First-principles data

HfNaCsTe<sub>3</sub> in C2/c was studied in r²SCAN+rVV10, where its net magnetic moment equals 0.0 μB per atom.
Tl<sub>2</sub>TeBr<sub>2</sub>Cl<sub>4</sub> in I4/m was studied in r²SCAN+rVV10, where its net magnetic moment equals 0.0 μB per atom.